DFT results

DFT (r2SCAN) predicts that Re$_{3}$Mo$_{25}$ (Amm2) has a crystal density of 11.28 g/cm³, an E$_{compound}$ − E$_{competing}$ phases of 24 meV per atom, a cohesive energy E$_{c}$ of 5.81 eV atom⁻¹ and a total density of states (TDOS) at E$_{F}$ of 0.60 per eV per atom. DFT (r2SCAN) gives ordered Ba$_{0.5}$Ca$_{0.5}$O$_{2}$ (P2$_{1}$/c) a crystal density of 4.45 g/cm³, an E$_{compound}$ − E$_{competing}$ phases of 76 meV per atom and a cohesive energy E$_{c}$ of 4.63 eV atom⁻¹. DFT (r2SCAN) gives Cu$_{2}$Ge$_{2}$WSe$_{4}$S$_{4}$ (P$\bar{4}$2m) a crystal density of 4.66 g/cm³, an E$_{compound}$ − E$_{competing}$ phases of 60 meV per atom and a cohesive energy E$_{c}$ of 3.91 eV atom⁻¹. DFT (r2SCAN) gives Cd$_{2}$CuMo$_{7}$ (C2/m) a crystal density of 9.71 g/cm³, an E$_{compound}$ − E$_{competing}$ phases of 81 meV per atom, a cohesive energy E$_{c}$ of 4.47 eV atom⁻¹ and a total density of states (TDOS) at E$_{F}$ of 0.49 per eV per atom. DFT (r2SCAN) gives RbCs$_{6}$SiAs$_{7}$S$_{15}$ (P1) a crystal density of 3.19 g/cm³, an E$_{compound}$ − E$_{competing}$ phases of 41 meV per atom and a cohesive energy E$_{c}$ of 3.25 eV atom⁻¹. DFT (r2SCAN) predicts that KBa7Sr7Gd(O2)16 (P1) has a crystal density of 5.06 g/cm³. DFT (r2SCAN) gives BaPd5Si (P4/mmm) a crystal density of 9.25 g/cm³, an E$_{compound}$ − E$_{competing}$ phases of 169 meV per atom, a cohesive energy E$_{c}$ of 4.34 eV atom⁻¹ and a total density of states (TDOS) at E$_{F}$ of 0.18 per eV per atom. DFT (r2SCAN) gives TiAlLaSrO$_{6}$ (P4mm) a crystal density of 5.77 g/cm³, an E$_{compound}$ − E$_{competing}$ phases of 15 meV per atom and a cohesive energy E$_{c}$ of 6.63 eV atom⁻¹. DFT (r2SCAN) predicts that ordered Cs$_{0.5}$Rb$_{0.5}$SnP (Pmc2$_{1}$) has a crystal density of 4.15 g/cm³, an E$_{compound}$ − E$_{competing}$ phases of 20 meV per atom and a cohesive energy E$_{c}$ of 2.88 eV atom⁻¹. DFT (r2SCAN) gives Ni$_{5}$Ge$_{3}$ (C2/c) a crystal density of 8.77 g/cm³, an E$_{compound}$ − E$_{competing}$ phases of -3 meV per atom, a cohesive energy E$_{c}$ of 4.63 eV atom⁻¹ and a total density of states (TDOS) at E$_{F}$ of 0.56 per eV per atom. r2SCAN+rVV10 predicts that DyCsTe$_{4}$ (P4/nbm) has a crystal density of 6.06 g/cm³ and an E$_{compound}$ − E$_{competing}$ phases of -12 meV per atom. DFT (r2SCAN) predicts that AlVCo$_{2}$ (Fm$\bar{3}$m) has a crystal density of 6.95 g/cm³, an E$_{compound}$ − E$_{competing}$ phases of -81 meV per atom, a cohesive energy E$_{c}$ of 4.87 eV atom⁻¹ and a total density of states (TDOS) at E$_{F}$ of 0.28 per eV per atom. r2SCAN+rVV10 predicts that Nb$_{4}$Sc$_{2}$MgS$_{3}$ (I4/mmm) has a crystal density of 5.34 g/cm³, a cohesive energy E$_{c}$ of 5.71 eV atom⁻¹ and a total density of states (TDOS) at E$_{F}$ of 0.642 per eV per atom. DFT (r2SCAN) predicts that lanthanum oxide nitrate (Amm2) has a crystal density of 4.56 g/cm³ and a cohesive energy E$_{c}$ of 5.13 eV atom⁻¹. r2SCAN+rVV10 predicts that Al$_{6}$As$_{4}$S$_{3}$ (Cmc2$_{1}$) has a crystal density of 3.13 g/cm³, an E$_{compound}$ − E$_{competing}$ phases of 29 meV per atom and a cohesive energy E$_{c}$ of 4.21 eV atom⁻¹. r2SCAN+U gives LiY7Ni7TiF40 (P1) a crystal density of 3.85 g/cm³ and an E$_{compound}$ − E$_{competing}$ phases of 109 meV per atom. DFT (r2SCAN) gives Hf$_{2}$O$_{3}$S (P2$_{1}$/c) a crystal density of 9.62 g/cm³, an E$_{compound}$ − E$_{competing}$ phases of 72 meV per atom and a cohesive energy E$_{c}$ of 7.27 eV atom⁻¹. r2SCAN+U+rVV10 gives CuReO4 (I41/a) a crystal density of 6.73 g/cm³ and an E$_{compound}$ − E$_{competing}$ phases of 56 meV per atom. Measurements on CuReO4 (phase not stated) find a density of 5.7 g/cm³. r2SCAN+rVV10 predicts that HgAg$_{2}$GeTe$_{2}$Se$_{2}$ (C2) has a crystal density of 6.61 g/cm³, an E$_{compound}$ − E$_{competing}$ phases of 32 meV per atom and a cohesive energy E$_{c}$ of 2.85 eV atom⁻¹. DFT (r2SCAN) gives Au$_{2}$Ag$_{3}$Mn (C2/m) a crystal density of 12.50 g/cm³, an E$_{compound}$ − E$_{competing}$ phases of 47 meV per atom, a cohesive energy E$_{c}$ of 3.21 eV atom⁻¹ and a total density of states (TDOS) at E$_{F}$ of 0.29 per eV per atom. hybrid DFT (HSE06) gives Sn$_{12}$Mg$_{5}$GeO$_{30}$ (Amm2) a crystal density of 5.53 g/cm³. DFT (r2SCAN) gives Pd$_{4}$Mg$_{3}$Si (P4/mmm) a crystal density of 7.16 g/cm³, an E$_{compound}$ − E$_{competing}$ phases of 66 meV per atom, a cohesive energy E$_{c}$ of 3.91 eV atom⁻¹ and a total density of states (TDOS) at E$_{F}$ of 0.34 per eV per atom. HSEsol gives Cu12Hg5InSn5BTe24 (P1) a crystal density of 6.71 g/cm³. DFT (r2SCAN) gives SnLa$_{3}$LiTe$_{3}$ (P2$_{1}$/m) a crystal density of 5.65 g/cm³, an E$_{compound}$ − E$_{competing}$ phases of 37 meV per atom, a cohesive energy E$_{c}$ of 4.44 eV atom⁻¹ and a total density of states (TDOS) at E$_{F}$ of 0.03 per eV per atom. DFT (r2SCAN) gives Co2VGa (Fm-3m) a crystal density of 8.47 g/cm³, an E$_{compound}$ − E$_{competing}$ phases of -101 meV per atom, a cohesive energy E$_{c}$ of 4.56 eV atom⁻¹ and a total density of states (TDOS) at E$_{F}$ of 0.28 per eV per atom. hybrid DFT (HSE06) predicts that V$_{5}$MnNa$_{18}$Cl$_{36}$ (P2) has a crystal density of 2.12 g/cm³ and an E$_{compound}$ − E$_{competing}$ phases of 22 meV per atom. DFT (r2SCAN) gives Ga$_{3}$Ni$_{8}$Co (C2/m) a crystal density of 9.16 g/cm³, an E$_{compound}$ − E$_{competing}$ phases of 27 meV per atom, a cohesive energy E$_{c}$ of 4.45 eV atom⁻¹ and a total density of states (TDOS) at E$_{F}$ of 0.61 per eV per atom. DFT (r2SCAN) gives Sr8O7(O2) (C2/c) a crystal density of 4.94 g/cm³, an E$_{compound}$ − E$_{competing}$ phases of 40 meV per atom and a cohesive energy E$_{c}$ of 5.13 eV atom⁻¹. r2SCAN0 predicts that RbCa23BiZr3O32 (Amm2) has a crystal density of 3.78 g/cm³ and an E$_{compound}$ − E$_{competing}$ phases of 33 meV per atom. DFT (r2SCAN) gives VZr$_{2}$CrN$_{4}$ (Imma) a crystal density of 6.68 g/cm³, an E$_{compound}$ − E$_{competing}$ phases of 104 meV per atom, a cohesive energy E$_{c}$ of 6.26 eV atom⁻¹ and a total density of states (TDOS) at E$_{F}$ of 0.20 per eV per atom. DFT (r2SCAN) predicts that SnTh$_{4}$Y$_{2}$Se$_{12}$ (C2/m) has a crystal density of 5.72 g/cm³, an E$_{compound}$ − E$_{competing}$ phases of 80 meV per atom and a cohesive energy E$_{c}$ of 5.28 eV atom⁻¹. DFT (r2SCAN) predicts that CdSr$_{3}$B$_{8}$S$_{16}$ (P2) has a crystal density of 3.01 g/cm³, an E$_{compound}$ − E$_{competing}$ phases of 26 meV per atom and a cohesive energy E$_{c}$ of 4.63 eV atom⁻¹.